crystal; symmetry; case; theory; remark; result; measured
MnFe₂; #164; (0001) plane strained biaxially by -4.5%; MEAM (force field); -; "strain-induced change in total energy 50.07 meV per atom; average in-plane normal stress (+ tensile, − compressive) -16.51 GPa"; -
WTeMoO₉; #156; -; PBEsol; doubtful; hole effective mass mh* harmonically averaged over directions 1.504 mₑ; -
VSe₂; -; nanosheet; SevenNet-0 (machine-learned potential); -; frequency of the lowest Γ-point optical mode (negative values denote imaginary frequencies) 111.2 1/cm; -
SiGe₇; #25; -; PBEsol+D3(BJ); -; formation energy 0.0 eV atom⁻¹; -
ZrVAl6; P4/mmm; +1.5% shear strain between [110] and [001]; PBEsol; -; "DOS within ~0.2 eV of EF 0.633 states/eV per atom; spin polarization P close to the Fermi level 31.45 %; maximum atom-resolved spin moment 1.299 Bohr magnetons; strain-induced change in total energy 0.970 meV per atom; tangential stress 1.308 GPa"; -
SrAl₂SnO₆; #123; -; optB88-vdW; doubtful: it includes the strain energy of another functional's geometry; formation energy -2.6 eV atom⁻¹; -
cubic Ba₂BiTaO₆; -; [001] axis strained uniaxially by -1.5%; PBE; -; average electron effective mass 0.69 mₑ; -
cubic double perovskite Sr₂MgWO₆; -; -; PET-OMat-S (machine-learned potential); -; volume per atom 13 Å³/atom; -
zinc blende GaSb; #216; at 2 GPa; PBEsol; -; theoretical E_gap 0.3 eV; GaSb (sphalerite, F-43m) at ambient pressure: band gap = 0.7 eV
Hf3NbO8; P-4m2; -; MACE-MPA-0 (machine-learned potential); -; frequency of the lowest Γ-point optical mode (negative values denote imaginary frequencies) -39.97 1/cm; -
In₂GaSb₃; #156; -; PET-OMAD-S (machine-learned potential); -; formation energy -0.1 eV atom⁻¹; -
wurtzite SiC; -; (101̄0) plane strained biaxially by +1.2%; PBEsol; -; "lattice parameter c 5.111 Å; calculated density 3.151 g/cc; mean distance to the closest neighbouring atom 1.889 Å; minimum first-shell distance around C 1.889 Å; maximum first-shell bond length around carbon 1.917 Å; εzz (z normal to the (101̄0) plane) -0.382 %"; "unstrained SiC (2H wurtzite, P63mc): density = 3.2 g/cm³ (single crystal, X-ray density, X-ray diffraction); unstrained SiC (α, wurtzite, P63mc): a = 3.081, c = 5.039 Å"
NbNiCuAl; #99; -; PBE; -; "DOS within ~0.2 eV of EF 0.784 states/eV per atom; Fermi-surface average of vF 4.357 10⁵ m/s; Drude ħω_p (rms average over x, y and z) 6.171 eV; ab-plane unscreened plasma frequency 6.707 eV; intraband plasma frequency ωp (E ∥ c) 4.928 eV; ⟨ρλ⟩ (orientational average) 6.884 10⁻¹⁶ Ω m²"; -
ZrReSe₃Te; #156; at 6 GPa; r²SCAN+rVV10; -; volume per atom 22 Å³/atom; -
Co₃GeSnS₂; #166; -; PBEsol; -; volume per atom 14 Å³/atom; -
Pr₅Fe₂In₄; #55; -; PBE; -; volume per atom 26 Å³/atom; -